With PW6B95-D3(BJ)//ωB97X-D3(BJ), we obtain for the gas-phase silylation CoCp2 + SiH4 → Co(SiH3)Cp + CpH (remark: not checked against measurements) a ΔH of reaction at 298 K of 147.8 kJ/mol.
Calculations on a single gas-phase pair of neutral Cs and La atoms (lowest electronic state found, unrestricted calculation) with scalar-relativistic r2SCAN (remark: spin-contaminated, so the true ground state's may differ) yield an excess of α over β electrons at an interatomic distance of 2.2 Å of 2, an excess of α over β electrons at an interatomic distance of 2.4 Å of 2, an excess of α over β electrons at an interatomic distance of 2.6 Å of 2 and an excess of α over β electrons at an interatomic distance of 3.25 Å of 2.
With r²SCAN, we obtain for an O atom (bonded to 1 Ga and 3 Zn; to 1 Ga and 2 Zn without the defect; 3.93 Å from the defect) at an O vacancy holding two H (charge +2; as one H on metal and a hydroxyl; the missing O was bonded to 2 In and 1 Ga; nearest metals Ga at 1.8 Å, In at 2.4 Å, Zn at 2.9 Å, In at 3.0 Å and In at 3.7 Å) in amorphous InGaZnO4 (cooled at 270 K/ps) (remark: not checked against measurements; a learned potential made the glass; without the cell's charged background, about 0.2 eV higher per unit of positive charge; with the core hole its sign may differ) a ΔEB(O 1s, initial state) with respect to the pristine-film O average of -0.03 eV and an O 1s BE shift (initial state only, same atom, defective minus pristine) of 0.69 eV.
With HSE06 on r2SCAN geometries, we obtain for an In atom (bonded to 6 O; 2.81 Å from the defect) at interstitial H (charge +1; as a hydroxyl; nearest metals Zn at 2.4 Å, Zn at 2.6 Å, Zn at 2.6 Å, In at 2.7 Å and In at 2.8 Å) in amorphous InZnO_x (In/Zn = 1/2) (remark: such values missed their lab check, which had only other elements; a learned potential made the glass) a C_Q(¹¹⁵In) of -273 MHz.